Calculated properties

Q: What does RPBE on r²SCAN geometries give for dissolved Co in SiTi [Pnma] (chemical-potential range limited by precipitation of the pure elements or by vacancies forming spontaneously, without other compounds as competing phases) (remark: the same calculation in r2SCAN missed its lab check)?
A: The Q (V_Ti mechanism, equilibrium, Ti-rich, from the most stable site) is 8.40 eV, the equilibrium E_a for Si-vacancy-assisted diffusion from the ground-state site, Ti-rich is 3.45 eV, the equilibrium E_a for Ti-vacancy-assisted diffusion from the ground-state site, Si-rich is 4.24 eV and the Q (V_Si mechanism, equilibrium, Si-rich, from the most stable site) is 5.21 eV.

Task: estimate the dielectric-dependent r²SCAN hybrid on r²SCAN geometries result for Mg on Al's site at the Al core of the 30° Shockley partial in AlAs [F-43m] (Burgers vector 1/6⟨112⟩, line along ⟨110⟩, glide plane (111), core structure: glide set, with its core atoms paired along the line, one defect per 16.1 Å of line) (remark: the same calculation in r2SCAN missed its lab check in Si; includes the potential of a charged line, which depends on the cell).
Answer: binding energy to the dislocation (positive = attractive) for a mid-gap Fermi level, charge state +1 at the core and -1 in the bulk 0.64 eV

Q: What does r²SCAN+rVV10 give for polar orthorhombic (Pca21) Hf0.5Zr0.5O2 with Be on 3.12% of the cation sites and compensating vacancies on 1.56% of the O sites ((001) film at +2% biaxial strain, one quasi-random Zr16Hf15BeO63 cell, uniform polarization reversal with oxygen crossing the cation planes, through Pbcm) (remark: not checked against measurements)?
A: The transition-state energy for polarization switching, relative to the initial polar state is 148.5 meV per formula unit, the end-point energy difference of the switching path (final minus initial) at fixed dopant arrangement is 0.5 meV per formula unit and the spontaneous polarisation along c, taken as half the switched charge is 73.6 μC/cm2.

Task: estimate the rev-vdW-DF2 result for an ordered monolayer of the aminosilane C16H37NSi (O-H* + R-SiMe2(NMe2) → O-SiMe2R* + HNMe2, R = dodecyl) on Si(111), with one OH on each top Si atom (3.13 molecules per nm², 2 per cell) (remark: this kind of calculation missed its lab check; such tilts were far too large; includes a rearrangement of the surface).
Answer: average tail tilt angle from the surface normal 52 °

Task: estimate the ωB97X-D3(BJ) result for the gas-phase ligand exchange NbH3Cp2 + SiH2Cl2 → NbH2Cp2Cl + SiH3Cl.
Answer: length of the newly formed Nb–Cl bond in the first product 2.50 angstrom, Mayer bond order of the new Nb-Cl bond in the first product 0.84, q_Nb (Hirshfeld, product 1) 0.50 e, length of the newly formed Si–H bond in the second product 1.48 angstrom, Mayer bond order of the new Si-H bond in the second product 0.95 and Hirshfeld partial charge q(Si) in the second product 0.34 e

Task: estimate the DD-RSH-CAM result for Fe replacing Al in ordered In0.5Al0.5P [P-4m2] (remark: this method missed its lab check on levels).
Answer: emission linewidth at 300 K for electron capture by the 0 charge state 0.25 eV

Task: estimate the HSE06 on r²SCAN geometries result for an O atom (bonded to 3 In at 2.13 to 2.16 Å) in amorphous In-Ga-O with In:Ga = 1:1 (defect-free, melt-quenched sample 5) (remark: such values missed their lab check; a learned potential made the glass).
Answer: nuclear quadrupole coupling constant C_Q of ¹⁷O 2.71 MHz

Q: What does DD-PBE0 on HSE06 geometries give for Ca replacing Al adjacent to H in an interstitial position in alpha-Al2O3 [R-3c] (charge -1, spin 1/2, about C1 symmetry, nucleus: H with 2 Al at 1.91 to 1.99 Å and 6 O at 1.98 to 2.15 Å, part of the defect and with the most spin) (remark: this charge is never the stable one)?
A: The ¹H isotropic hyperfine coupling constant is 1425 MHz, the ¹H anisotropic hyperfine constant b (A∥ = a + 2b) is 7.37 MHz and the spin-up minus spin-down electron count in the atom's Voronoi cell is 0.668 electrons.

Q: What does GGA-PBEsol give for the band of the O-H stretch of weakly hydrogen-bonded OH bonded to two Zn (one mode per cell) at the reacting site after the step O-H* + TiCl4 → O-TiCl3* + HCl on amorphous InGaZnO4 surface with 6.9 OH groups per nm² (1.2 nm² surface cell) (remark: one small patch, and a learned potential made the glass; the product may have lower forms)?
A: The average bond length for the stretching mode is 0.976 angstrom.

Q: What does r²SCAN+rVV10 give for the reaction B-N + HCl → B-Cl + H-N of one molecule with one B-N bond in sp²-hybridized amorphous BN (a single typical 1.44 Å bond between the attacked B (bound to 3 N) and the leaving N (bound to 3 B, angles to the bond 110° and 119°)) (remark: this method missed its lab check on reaction energies; the glass is a bond-switching model)?
A: The reaction free energy (25 °C, 1 bar of each gas) is 1.76 eV, the reaction free energy (400 °C, 1 bar of each gas) is 2.38 eV and the reaction free energy (900 °C, 1 bar of each gas) is 3.17 eV.

Q: What does HSE06 on r²SCAN geometries give for a Ga atom (bonded to 4 O; 3.41 Å from the defect) at an O vacancy holding one H (charge -1; as H on metal; the missing O was bonded to 2 Ga and 1 Zn; nearest metals Ga at 1.7 Å, Zn at 1.9 Å, Ga at 2.5 Å, Zn at 3.2 Å and Ga at 3.3 Å) in non-crystalline In–Ga–Zn oxide with [In]:[Ga]:[Zn] = 1:3:6 (remark: such values missed their lab check; a learned potential made the glass; it may ionize in a larger cell; metals trap two of the electrons, and in HSE06 such forms are almost never as stable as charge +1)?
A: The ⁷¹Ga quadrupole coupling constant (C_Q) is 11.6 MHz.

Q: What does transition-state theory on RPBE//r²SCAN+rVV10 give for the etch step CH2F2(g) → CH2F (on 1 P) + F (on 1 In) (CH2F2 breaking its C-F bond) on bare (110) facet of InP (1.47 nm² supercell) (remark: not checked against measurements)?
A: The log10 r (r in s⁻¹ per free site) from the gas phase at 1 Torr, 25 °C is -17.6, the log10 r (r in s⁻¹ per free site) from the gas phase at 1 Torr, 250 °C is -9.3 and the log10 r (r in s⁻¹ per free site) from the gas phase at 1 Torr, 600 °C is -4.7.